First-principles data

## SiO2 in P6222, +0.75% uniaxial strain along [1-100]
BKS (force field) results
strain energy per atom: 0.326 meV atom⁻¹
σ (uniaxial, tension positive): 1.019 GPa

## Hf₂O₆Zr in C222, orthorhombic, at 1.5 GPa
PET-OMat-S+D3(BJ) (machine-learned potential) results
volume per atom: 24 A^3/atom

## Ge₂PdSrZn in I4̄m2, tetragonal, +1.5% uniaxial strain along [100]
PET-OMat-S (machine-learned potential) results
strain energy per atom: 1.029 meV atom⁻¹
σ (uniaxial, tension positive): 1.138 GPa

## CoFe₂Ni₃Pd₂ in C2/m, monoclinic
EAM (force field) results
remark: without LO-TO splitting
top zone-centre optical mode: 286 1/cm

## CN₂Nb₆ in P3̄1m, trigonal, P-31m order with 33% unlike pairs
WC results
remark: doubtful: it includes the strain energy of another functional's geometry
heat of formation: -0.9 eV per atom

## In2SeS in P-1
PBE+D3(BJ) results
volume per atom: 25 A^3/atom

## AlBGa₄N₆ in Cm, monoclinic
PBEsol results
hole effective mass mh* harmonically averaged over directions: 0.566 m_e

## As₂Co₂La in I4/mmm, tetragonal, +3% biaxial strain in the (001) plane
MS2 results
calculated bandgap energy: 0.0 eV